- Ti2CrAg [P4/mmm]: r2SCAN+SOC m_orb(Cr) for M ∥ c -0.017 μ_B, Cr orbital moment for magnetization along the a axis -0.014 μ_B
- C₁₄H₃₂Gd₂O₂₈ [#2]: r2SCAN+SOC Gd orbital magnetic moment (spin quantization axis along [1 −0.42 0.99]) 0.014 μ_B, Gd orbital magnetic moment (spin quantization axis along [1 0.59 0.07]) 0.013 μ_B
- NbFe₂Ni₉ [#123]: r2SCAN+SOC m_orb(Fe) for M ∥ c 0.055 μ_B, Fe orbital moment for magnetization along the a axis 0.054 μ_B
- TiMn4Pt15 [P4/mmm]: r2SCAN+SOC m_orb(Ti) for M ∥ c 0.004 μ_B, m_orb(Ti) for M ∥ [110] 0.003 μ_B
- LaCo2Ru [R-3m]: r2SCAN+SOC Ru orbital moment for magnetization along the a axis 0.030 μ_B
- FePd (iron palladium) [#51]: r2SCAN+SOC m_orb(Fe) for M ∥ c 0.073 μ_B, m_orb(Pd) for M ∥ c 0.035 μ_B, Fe orbital moment for magnetization along the a axis 0.066 μ_B, Pd orbital moment for magnetization along the a axis 0.036 μ_B
- Fe₃Rh₂ [#166]: r2SCAN+SOC m_orb(Rh) for M ∥ c 0.072 μ_B, Rh orbital moment for magnetization along the a axis 0.071 μ_B
- CrMn₂Ir [#123]: r2SCAN+SOC m_orb(Mn) for M ∥ c 0.031 μ_B, m_orb(Ir) for M ∥ c 0.046 μ_B, m_orb(Mn) for M ∥ [110] 0.033 μ_B, m_orb(Ir) for M ∥ [110] 0.043 μ_B
- Sc2NbMn5B2 [P4/mbm]: r2SCAN+SOC m_orb(Sc) for M ∥ c 0.003 μ_B, Sc orbital moment for magnetization along the a axis 0.001 μ_B
- Ti₂Mn₃Ru [#194]: r2SCAN+SOC Mn orbital moment for magnetization along the a axis 0.008 μ_B, Ru orbital moment for magnetization along the a axis -0.013 μ_B, m_orb(Mn) for M ∥ c 0.006 μ_B, m_orb(Ru) for M ∥ c -0.006 μ_B
- Ni8Ru [I4/mmm]: r2SCAN+SOC m_orb(Ru) for M ∥ c 0.053 μ_B, Ru orbital moment for magnetization along the a axis 0.056 μ_B
- LaFe2Al5 [Immm]: r2SCAN+SOC La orbital moment for magnetization along the a axis -0.006 μ_B, Fe orbital moment for magnetization along the a axis 0.059 μ_B, m_orb(Fe) for M ∥ c 0.053 μ_B